Simulation summary

Crystal  Symmetry  Case  Theory  Frequency of the lowest Γ-point optical mode (negative values denote imaginary frequencies) [cm⁻¹]
CdZnO2  R3m  -1% biaxial strain in the (11-20) plane  PBE  61.94